We ran revTPSS on Zr3AlN [Cmcm] and found that its N(E) within ~0.2 eV of E_F is 0.586 states/eV per atom.
We ran TPSS on CuSn2 [I4/mmm] (on the lattice of AgSn2) and found that its N(E) within ~0.2 eV of E_F is 0.398 states/eV per atom and its Fermi-surface average of v_F is 8.935 10⁵ m/s.
We ran PBEsol on trigonal EuGeN2 [P3m1] (remark: doubtful) and found that its N(E) within ~0.2 eV of E_F is 0.837 states/eV per atom and its spin polarization P close to the Fermi level is 87.80 %.
We ran PBE on cubic KPdIn [F-43m] (pressure: 4.5 GPa) and found that its N(E) within ~0.2 eV of E_F is 0.504 states/eV per atom.
When orthorhombic Hf2Zr3SiCN3 [Imm2] is calculated with PBE, the N(E) within ~0.2 eV of E_F is 0.309 states/eV per atom.
We ran PBEsol on rock-salt tantalum monocarbide and found that its N(E) within ~0.2 eV of E_F is 0.313 states/eV per atom and its Fermi-surface average of v_F is 9.641 10⁵ m/s.
We ran PBE on W3Nb2 [I4/mmm] and found that its N(E) within ~0.2 eV of E_F is 0.518 states/eV per atom.
We ran PBE on marcasite-type cobalt diarsenide (uniaxial [100] strain of -1%) and found that its N(E) within ~0.2 eV of E_F is 0.340 states/eV per atom, its energy difference ΔE with respect to the unstrained lattice is 0.866 meV atom⁻¹ and its applied uniaxial stress (σ > 0 for tension) is -1.685 GPa.
When trigonal GeSi2C2Sn [P3m1] is calculated with WC, the N(E) within ~0.2 eV of E_F is 0.133 states/eV per atom.
When rhombohedral VTaC2 [R-3m] (+2.25% strain along the [0001] axis, no transverse cell relaxation) is calculated with TPSS, the N(E) within ~0.2 eV of E_F is 0.419 states/eV per atom, the Fermi-surface average of v_F is 4.836 10⁵ m/s, the energy difference ΔE with respect to the unstrained lattice is 8.152 meV atom⁻¹ and the applied uniaxial stress (σ > 0 for tension) is 12.10 GPa.
When monoclinic TiSnSe4 [P2/m] (-1% equibiaxial strain in (100)) is calculated with PBE+D3(BJ), the N(E) within ~0.2 eV of E_F is 0.284 states/eV per atom, the energy difference ΔE with respect to the unstrained lattice is 1.354 meV atom⁻¹ and the mean biaxial stress (tension positive) is -0.946 GPa.
We ran PBE on CoNiAl2 [Cmcm] (+2% biaxial strain in the (001) plane, other dimensions held) and found that its N(E) within ~0.2 eV of E_F is 0.655 states/eV per atom, its spin polarization P close to the Fermi level is -16.88 %, its maximum local spin moment is 0.451 μ_B, its energy difference ΔE with respect to the unstrained lattice is 10.68 meV atom⁻¹ and its mean biaxial stress (tension positive) is 7.029 GPa.